Computed values

When an ordered monolayer of the silanetriol C12H28O3Si (O-H* + R-Si(OH)3 → O-Si(OH)2R* + H2O, R = dodecyl) on (0001) surface of β-Si₃N₄ with OH and NH coverages of 6.0 and 6.0 nm⁻² (4 × 10¹⁴ molecules/cm², 2 per cell) is calculated with rev-vdW-DF2 (remark: the silanes aren't cross-linked), the number of gauche bonds in the tails is 0 per cell, the mean number of bonds to the surface is 1 per molecule and the mean bond length from the molecule's Si to the surface's O is 1.65 Å. When the reaction BH* → B* + H* on Ir(211) precovered with 14.6 F per nm² (1.09 nm² cell) is calculated with harmonic transition-state theory on r2SCAN+rVV10//rev-vdW-DF2 (remark: the same calculation in rev-vdW-DF2 missed its lab check on clean surfaces' barriers; the layer rearranges into a higher form than its reference, and a lower one may exist; the layer has a lower arrangement that the search missed; the layer rearranges into a lower form than its reference), the log10 of the forward rate constant in s⁻¹ (200 °C) is -0.5, the log10 of the forward rate constant in s⁻¹ (300 °C) is 1.9 and the log10 of the forward rate constant in s⁻¹ (400 °C) is 3.6.